Computed values

Calculations on Ca3MgN2 [C2/m] with r2SCAN+rVV10 yield a spectral width of the hyperbolic regime of 0.93 eV and an absorptive part ε$_2$ of the interband dielectric function averaged from 800 to 2500 nm of 3.3.
Calculations on cubic ZnTa$_2$N$_4$ [Fd$\bar{3}$m] with r2SCAN shifted to the HSE06 gap yield a direct optical absorption coefficient α at λ = 589 nm of 5.9 per μm and an ideal solar cell efficiency for a 0.5 μm thick absorber with direct absorption only of 30.8 %.
With r2SCAN, we obtain for rhombohedral Sr$_2$CaPt$_7$Al$_2$ [R$\bar{3}$m] an avg. Bader charge (Sr) of 1.38 e, an avg. Bader charge (Ca) of 1.45 e, an avg. Bader charge (Pt) of -1.20 e and an avg. Bader charge (Al) of 2.10 e.
With r2SCAN+rVV10, we obtain for monoclinic NaMgPSO$_3$·9H$_2$O [P2$_1$] an average volume per atom of 9.0 A^3/atom.
With r2SCAN, we obtain for tetragonal LaNiIn$_3$ [I4mm] an ε$_2$^inter(3 eV) of 15 and an ε$_2$^inter(5 eV) of 7.8.
Calculations on trigonal K$_3$HoV$_2$O$_8$ [P$\bar{3}$m1] with r2SCAN shifted to the HSE06 gap yield an index of refraction at 589 nm for light polarized perpendicular to the c-axis of 1.84 and a refractive index for 589 nm light polarised parallel to the c-axis of 1.91.
With GW (G₀W₀@r2SCAN), we obtain for rhombohedral barium hexafluorostannate [R$\bar{3}$] a theoretical minimum direct band gap of 10.07 eV, a QP weight at the VBM of 0.80, a quasiparticle weight at the conduction band minimum of 0.87, a theoretical E$_g$ (with SOC) of 10.06 eV and a theoretical lowest direct energy gap with spin–orbit effects of 10.07 eV.
With r2SCAN, we obtain for tetragonal Ti$_3$Ir$_2$Pd [P4/mmm] a plasma frequency of 4.13 eV, a square root of the mean-square Fermi velocity of 3.59 ×10⁵ m/s, a ρ$_0$ × λ of 11.3 ×10⁻¹⁶ Ω m², a lowest Drude plasma frequency of 3.03 eV, a plasma frequency along the direction where it is highest of 4.58 eV and a ρλ product along the best axis of 9.02 ×10⁻¹⁶ Ω m².
With GW (G₀W₀@r2SCAN), we obtain for Ta2Ru3Sn2 [R3m] a theoretical minimum direct band gap of 1.25 eV, a QP weight at the VBM of 0.77, a quasiparticle weight at the conduction band minimum of 0.77, a theoretical E$_g$ (with SOC) of 0.56 eV and a theoretical lowest direct energy gap with spin–orbit effects of 1.16 eV.
With r2SCAN, we obtain for orthorhombic WNiSi [Pnma] a plasma frequency of 1.99 eV, a square root of the mean-square Fermi velocity of 2.55 ×10⁵ m/s, a ρ$_0$ × λ of 34.4 ×10⁻¹⁶ Ω m², a lowest Drude plasma frequency of 1.60 eV, a plasma frequency along the direction where it is highest of 2.33 eV and a ρλ product along the best axis of 23.6 ×10⁻¹⁶ Ω m².
With r2SCAN+rVV10, we obtain for monoclinic Tl$_3$PaV$_2$Te$_6$ [C2/m] a theoretical band-gap energy of 0.57 eV.
Calculations on tetragonal YMgGa$_2$ [P4/mmm] with r2SCAN yield a NN Mg–Ga separation of 3.03 Å and a NN Y–Ga separation of 3.03 Å.
Calculations on orthorhombic BaNiHfS$_3$ [Cmcm] with r2SCAN yield a mean energy of the filled sulfur 3p states measured from the Fermi level of -4.79 eV.
With r2SCAN, we obtain for triclinic Cu$_2$Zn$_3$(SO$_4$)$_2$(OH)$_6$·4H$_2$O [P$\bar{1}$] a convex hull distance ΔE$_{hull}$ of 2 meV atom⁻¹, a cohesive energy per atom of 3.84 eV/atom and a density ρ of 3.20 g/cm^3.
Calculations on DyY3N4 [Pm-3m] with r2SCAN shifted to the HSE06 gap (remark: 4f levels left out) yield a long-wavelength index of refraction of 2.94, a high-frequency dielectric constant of 8.65, a n(589 nm) of 2.99, a direct absorption edge (α = 1 μm⁻¹) of 1.39 eV, a theoretical energy difference ΔE (absorption onset minus band gap) of 0.36 eV and a direct absorption edge (α = 10 μm⁻¹) of 1.55 eV.
Calculations on triclinic La$_3$Ni$_2$Ru$_4$ [P$\bar{1}$] with r2SCAN yield a plasma frequency of 2.67 eV, a square root of the mean-square Fermi velocity of 2.70 ×10⁵ m/s, a ρ$_0$ × λ of 20.5 ×10⁻¹⁶ Ω m², a lowest Drude plasma frequency of 1.52 eV, a plasma frequency along the direction where it is highest of 3.52 eV and a ρλ product along the best axis of 12.9 ×10⁻¹⁶ Ω m².